Calculated properties

N-for-O substitution in amorphous Ga-Zn oxide with 1 Ga to every 1 Zn, O site, d(Ga–O) = 1.85, 1.86, 1.87 Å in the defect-free cell, E_F = E_CBM, chemical potentials from ½N₂ and ½O₂
functional: HSE06
remark: a learned potential made the glass; not checked against measurements, and a related check on crystals missed; a single hole may be bound too weakly; one site in one model
formation energy of the defect in the 0 charge state: 4.79 eV

tetragonal GeO₂, Os_Ge center, charge +1, spin 3/2, about D2h symmetry, nucleus: O with 2 Ge at 1.89 Å and 1 Os at 1.94 Å, 1.94 Å from the atom with the most spin, mean of 2 alike
functional: r²SCAN on HSE06 geometries
remark: the ground state is unsure
C_Q(¹⁷O): 6.95 MHz
spin density integrated over the atom's Voronoi cell: 0.111 electrons

N vacancy near the pseudomorphic Al₀.₂₅Ga₀.₇₅N/GaN(0001) interface, 6.2 Å into the GaN from interface 2, the N face, (000-1), of GaN against Al0.25Ga0.75N, total charge +1, reaction: the N vacancy + H2 → 2 H on its cations
functional: HSE06
remark: one path at one site in one model; not checked against measurements
forward activation energy: 0.17 eV
E_TS − E_FS: 1.92 eV
energy difference between final and initial states, E_f − E_i: -1.74 eV

Mo2C (Pbcn), Ge on C's site
functional: PBEsol on r²SCAN geometries
remark: not checked against measurements
defect formation energy of dissolved Ge, carbon chemical potential from diamond, Ge from its bulk: 4.34 eV

amorphous In-Zn oxide (In:Zn = 1:1), O atom (bonded to 4 In; 2.85 Å from the defect) at an O vacancy (charge 0; the missing O was bonded to 3 In and 1 Zn; nearest metals Zn at 1.6 Å, In at 2.0 Å, In at 2.0 Å, In at 2.9 Å and In at 3.1 Å)
functional: r²SCAN
remark: such values missed their lab check; a learned potential made the glass
NQCC C_Q for ¹⁷O: 1.70 MHz
electric field gradient asymmetry parameter: 0.83

interstitial K in amorphous Ta₅₀C₂₅N₂₅, starting positions at the largest voids, after relaxation, mean over sites
functional: r²SCAN
remark: this method missed its lab check; a learned potential made the glass; other atoms move most in some hops; single hops understate the barrier to diffusion
E_m of the easiest single hop: 2.36 eV
transition-state solution energy for the easiest hop, relative to bulk potassium: 5.77 eV

the aqueous reaction CH3C(O)OOH + SiH(NH2)2(SiH3) → CH3COOH + SiH(NH2)2(OSiH3), undissociated molecules at 1 mol/L in pure water, no explicit solvent
functional: LC-ωPBE-D3(BJ)/SMD//B3LYP-D4
remark: checked against only a few measurements
change in Gibbs energy on reaction at 25 °C: -536.7 kJ mol⁻¹

one Fe adatom on H-terminated Ru(0001) with H in every fcc hollow
functional: transition-state theory on RPBE with r²SCAN+rVV10's prefactor
remark: the same calculation in r2SCAN+rVV10 missed its lab check on barriers
site-to-site jump frequency per path along the easiest direction at 25 °C: 510000 s⁻¹
site-to-site jump frequency per path along the easiest direction at 100 °C: 1.2e+07 s⁻¹
site-to-site jump frequency per path along the easiest direction at 250 °C: 4.6e+08 s⁻¹
site-to-site jump frequency per path along the easiest direction at 400 °C: 3.4e+09 s⁻¹

amorphous mixed oxide of indium, gallium and zinc in the atomic proportions 3:1:1, O atom (bonded to 4 In; 2.74 Å from the defect) at an O vacancy (charge 0; the missing O was bonded to 4 In; nearest metals In at 1.9 Å, In at 2.3 Å, In at 2.6 Å, In at 2.6 Å and In at 2.8 Å)
functional: HSE06 on r²SCAN geometries
remark: such values missed their lab check; a learned potential made the glass; it may ionize in a larger cell
NQCC C_Q for ¹⁷O: 3.46 MHz

low-density a-InGaZnO₄ model with ρ = 5.24 g·cm⁻³, In atom (neighbours O at 2.05, 2.10, 2.13, 2.18 and 2.19 Å; nearest metal Zn at 2.99 Å; 4.66 Å from the defect) at an O vacancy holding one H (charge 0; as H on metal; the missing O was bonded to 2 In and 1 Ga; nearest metals Ga at 1.9 Å, In at 2.3 Å, In at 2.4 Å, In at 2.9 Å and Ga at 3.2 Å)
functional: r²SCAN
remark: not checked against measurements; a learned potential made the glass; this method's Ga and In couplings were 30 to 70% too small in two measured radicals; the isotropic part lacks core polarization; this form is never the stable one in HSE06
¹¹⁵In hyperfine tensor average (A_xx + A_yy + A_zz)/3: 117 MHz
¹¹⁵In A-tensor principal value (smallest by absolute value): 115 MHz
intermediate-magnitude principal value of the ¹¹⁵In hyperfine tensor: 115 MHz
¹¹⁵In hyperfine coupling tensor principal component (largest in magnitude): 120 MHz

rhombohedral ordered PbZr₀.₅Ti₀.₅O₃ (#160), Bi_Ti center, μ_i = μ_i(pure element) for every species
functional: rev-vdW-DF2 with HSE06 band edges
remark: not checked against measurements
defect formation enthalpy with the Fermi energy at midgap: 7.00 eV
ground-state defect charge for E_F − E_V = E_g/2: -1 e

single chromium atom on the (111) face of copper
functional: r²SCAN+rVV10
adatom–Cu bond length (shortest) at the most stable site: 2.53 angstrom
adatom z coordinate at its ground-state site, with the clean surface's topmost atom at z = 0: 2.03 angstrom
q_Bader at the most stable adsorption site: 0.53 e
absolute Hirshfeld spin moment of the adatom at its most stable site: 4.62 μB
relative energy of the hcp site with respect to the fcc site: 0.009 eV

diamond (C), S_C center, spin-1/2 center with charge -1 and roughly C_2v symmetry
functional: DD-PBE0 on HSE06 geometries
remark: probably depends on the cell's size
combined contribution of all carbon atoms to the net spin magnetisation: 0.74 electrons
combined contribution of all sulfur atoms to the net spin magnetisation: 0.26 electrons

•Ga≡N3 defect near the HfO₂/GaN(0001) interface, 0.7 Å into the GaN from interface 1, the Ga face, (0001), of GaN against HfO2, total charge 0, reaction: Ga-H + H′2 → Ga-H′ + HH′
functional: r²SCAN
remark: one path at one site in one model; only H's modes are counted; not checked against measurements
ΔZPE of the forward barrier for H: -0.047 eV
forward-barrier shift from zero-point motion with deuterium: -0.033 eV
change in reverse barrier height due to zero-point energy, H case: -0.047 eV
zero-point contribution to the barrier of the back reaction with deuterium: -0.033 eV
zero-point energy correction to the reaction energy, with hydrogen: 0.000 eV
ZPE correction to the reaction energy (D): 0.000 eV

zinc-blende Si₀.₅Ge₀.₅, V_Ge-Hᵢ associate, ordered alloy, total magnetic moment 0 μB for q = -1 and 1 μB for q = -2
functional: DD-r²SCAN
remark: the same atoms are lower as another defect; the spin is unsure
mass-weighted displacement ΔQ between charge states -1 and -2: 3.26 amu^½ Å
peak atomic displacement for the -1/-2 charge-state pair: 0.32 angstrom

uncoated RuAl(110) substrate, ordered monolayer of the alkyne C12H5F17 (R-C≡CH → RCC* + ½ H2, R = 1H,1H,2H,2H-perfluorodecyl)
functional: rev-vdW-DF2
remark: not checked against measurements; r2SCAN+rVV10's magnetism here may be an artefact; a small difference, which magnifies errors
differential reaction energy per molecule from 2.28 to 2.66 molecules/nm² (negative = favorable): -4.1 eV
differential reaction energy per molecule from 2.66 to 3.19 molecules/nm² (negative = favorable): -2.2 eV

a-HfO₂ (6.7 F/nm²), surface Hf atom (bonded to 3 O and 3 F, and to O of the adsorbate; 2.7 Å below the adsorbate-free surface's top heavy atom) beside intact adsorbed iPrOH, surface coverage 0.84 nm⁻²
functional: PBEsol ΔSCF on r²SCAN+rVV10 geometries
remark: its lab check passed, but had no case like this; one small patch, and a learned potential made the glass; the surface is metastable, as it has a lower form; a bond of the surface opens; less sure for a transition metal in a compound
E_B(Hf 4f7/2) − E_B(substrate Hf 4f7/2): 0.59 eV

CoSi2 (Fm-3m), dissolved Sb, rich limits set by the pure elements or spontaneous vacancies, ignoring other compounds
functional: PBEsol on r²SCAN geometries
remark: the same calculation in r2SCAN missed its lab check; this route is in doubt
Q (V_Si mechanism, equilibrium, Co-rich, from the most stable site): 3.02 eV
activation energy for Si-vacancy-mediated diffusion at equilibrium under Si-rich conditions, referenced to the most stable site: 3.89 eV

aqueous-phase hydrolysis of the Si-Ge linkage by water in the Si(OH)F₂-GeH₃ cluster representing SiGe, 3 additional explicit water molecules, pure water, associative mechanism
functional: PBE0-D3(BJ)/SMD//B3LYP-D4
remark: this method missed its lab check
Gibbs energy change ΔG for forming the prereaction complex from the separated reactants at 25 °C: 8.5 kJ mol⁻¹
ΔG‡(TS1) relative to separated reactants (Si–O formation + 2 H transfers, 25 °C): 45.2 kJ mol⁻¹
relative Gibbs energy of intermediate 1 (adduct, 25 °C, separated reactants = 0): 29.9 kJ mol⁻¹
ΔG(isolated reactants → transition state 2) for cleavage of the Si–Ge bond at 25 °C: 67.7 kJ mol⁻¹
ΔG(separated reactants → Int2) at 25 °C, with the bond cleaved and a new substituent on the central atom: 47.0 kJ mol⁻¹
relative Gibbs energy of the post-reaction complex (25 °C, separated reactants as zero): -79.9 kJ mol⁻¹

SiH₂I₂* → SiHI₂* + H* on Cl-precovered, Si-terminated tetragonal WSi₂(112) (8.0 Cl/nm²), slab cell with a surface area of 1.24 nm²
functional: optB88-vdW//rev-vdW-DF2
remark: the same calculation in rev-vdW-DF2 missed its lab check on clean surfaces' barriers; the layer has a lower arrangement that the search missed; the surface itself rearranges; counts from the reactant's rearranged layer; the top may be too high, as its layer is in a higher form than the reactant's; may include a further rebuilding of the surface; no saddle was found on the path
E_max of the proposed path vs. gas-phase reactant: 0.79 eV
ΔE_max of the proposed path (covered − clean surface, gas-phase reference): 1.28 eV

solid Al2(tBu)4(C2H5N2)(NH2) (C2H5N2 has SMILES C=N[N-]C), molecular crystal, sp. gr. P21/c, Z(primitive) = 4
functional: r²SCAN-D4//rev-vdW-DF2
remark: the same calculation in rev-vdW-DF2 missed its lab check on differences between like compounds
sublimation energy at 0 K without ZPE: 115.4 kJ mol⁻¹
ΔH_sub(298 K) estimated as ΔE_static − 2RT: 110.5 kJ mol⁻¹
D4 dispersion contribution to the static sublimation energy: 79.3 kJ mol⁻¹

[PtCl(OH)₂(H₂O)]⁻(aq), sq. planar, 2S + 1 = 1
functional: ωB97M-V/SMD//B3LYP-D4 with no outer waters
highest occupied MO energy: -8.215 eV
E_LUMO (possibly a diffuse state): 0.850 eV
continuum solvation energy: -308.8 kJ mol⁻¹
total dipole moment (COM origin): 7.13 D

gaseous CuI, name: copper monoiodide
functional: binary-encounter-Bethe (BEB) theory on G0W0 levels//ωB97X-D3(BJ)
remark: not checked against measurements
total electron ionization cross section at 10 eV: 0.338 Å²
total electron ionization cross section at 12 eV: 1.19 Å²
total electron ionization cross section at 15 eV: 2.57 Å²
total electron ionization cross section at 20 eV: 4.31 Å²
total electron ionization cross section at 30 eV: 6.63 Å²
total electron ionization cross section at 50 eV: 8.40 Å²

indium zinc oxide (amorphous, 2 In per 1 Zn), O atom (neighbours Zn at 1.98 Å (which has 4 O), In at 2.07 Å (6 O), In at 2.25 Å (6 O)), quenched structure 7, no defects, broadening of 1 eV, energy axis shifted so the ZnO peak matches experiment
functional: LAK with a full core hole on r²SCAN geometries
remark: not checked against measurements; a learned potential made the glass
absolute height of the 1st of 3 peaks in the oxygen K-edge absorption spectrum: 0.92 Mb
σ_abs at O K-edge peak 2 of 3: 0.78 Mb
σ_peak (O K-edge XAS, peak 3 of 3): 0.78 Mb

reaction Rh(EtCp)(cod)* + O* → Rh(EtCp)* + cyclo[CH(O)CH2CH2CHCHCH2CH2CH]* on Rh(211) precovered with 7.9 O per nm², 1.78 nm² cell, cod: 1,5-cyclooctadiene
functional: harmonic transition-state theory on optB88-vdW//rev-vdW-DF2
remark: the same calculation in rev-vdW-DF2 missed its lab check on clean surfaces' barriers; the layer rearranges into a higher form than its reference, and a lower one may exist; the barrier may be too high, as the path starts above the reactants' lowest state; only an estimate, as no saddle converged; may be too fast, as any rise to the separated fragments isn't counted
log10 of the forward rate coefficient in s⁻¹ per surface site at 200 °C, for unit coverages of the reactants: -9.6
log10 of the forward rate coefficient in s⁻¹ per surface site at 300 °C, for unit coverages of the reactants: -5.5
log10 of the forward rate coefficient in s⁻¹ per surface site at 400 °C, for unit coverages of the reactants: -2.5

amorphous mixed oxide of indium, gallium and zinc in the atomic proportions 5:1:6, Zn atom (bonded to 5 O; to 4 O without the defect; 2.44 Å from the defect) at interstitial H (charge -1; as a hydroxyl; nearest metals Zn at 2.3 Å, Zn at 2.4 Å, Zn at 2.5 Å, In at 2.5 Å and Zn at 2.8 Å)
functional: LAK on r²SCAN geometries
remark: such values missed their lab check; a learned potential made the glass; it may ionize in a larger cell; metals trap two of the electrons, and in HSE06 such forms are almost never as stable as charge +1
⁶⁷Zn NMR quadrupolar coupling parameter C_Q: -14.1 MHz

one Cl atom on free-standing graphene with a divacancy whose 4 rim atoms are replaced by N and O in turn
functional: HSE06-D3(BJ) on r²SCAN+rVV10 geometries
remark: r2SCAN+rVV10 missed the one such barrier measured; bonds of the sheet break open; the atom probably desorbs more easily than it passes; partly strain, at r2SCAN+rVV10's lattice constant
activation energy for crossing the sheet from the site where it lands: 2.88 eV

gallium zinc oxide (amorphous, 1 Ga per 2 Zn), H that isn't a hydroxyl's at an O vacancy holding one H (charge 0; with one electron trapped on metals)
functional: r²SCAN
remark: not checked against measurements; a learned potential made the glass; such forms are almost never the stable ones; some sites may ionize in a larger cell; some sites aren't minima in HSE06
average isotropic ¹H hyperfine coupling constant over 24 sites: 59 MHz
A_iso(¹H) (min. of 24 sites): 0.0 MHz
isotropic ¹H HFCC (max. of 24 sites): 286 MHz
site-to-site variation in the isotropic ¹H hyperfine coupling (1σ, 24 sites): 73 MHz
isotropic ¹H hyperfine coupling, mean over the 4 sites where it's bonded to 1 Ga: 60 MHz
isotropic ¹H hyperfine constant averaged over the 11 sites coordinated by 1 Ga and 1 Zn: 38 MHz

ligand redistribution GeH₄(g) + Al(CH₃)₂Cl(g) → GeH₃Cl(g) + AlH(CH₃)₂(g)
functional: ωB97X-D3(BJ)
ΔS‡(298 K, 1 bar) relative to separated reactants on the singlet surface: -147.9 J/(mol K)
ZPVE term in the enthalpy barrier for the singlet channel with respect to infinitely separated reactants: 5.5 kJ mol⁻¹

Si₃Ge in the P-4m2 structure with 6.25% substitution of Ge by Tl (7.5×10²⁰ cm⁻³), atomically ordered alloy, neutral dopants on a regular lattice, r2SCAN cell of the dopant-free crystal, SOC off
functional: r²SCAN
remark: the same calculation in HSE06 missed its lab check
hole conductivity effective mass: 0.353 m₀
ħω_p: 1.72 eV

alpha-Al₂O₃ (#167), N_O-Cuᵢ associate, charge +1, spin 1/2, about C1 symmetry, nucleus: Cu with 1 N at 1.90 Å, 5 O at 1.96 to 2.05 Å and 2 Al at 2.22 to 2.25 Å, part of the defect and with the most spin
functional: HSE06
remark: not checked against measurements
C_Q(⁶³Cu): -92.9 MHz
asymmetry parameter η: 0.18

MgO (Fm-3m), In on Mg's site, charge +1
functional: HSE06 (partly with r²SCAN force constants) + T-matrix
remark: not checked against measurements; the defect's scattering is probably a little low; a charged defect's resonance can depend on the cell's size
f_res,min from the phonon scattering phase shifts, sharp or broad resonance: 5.1 THz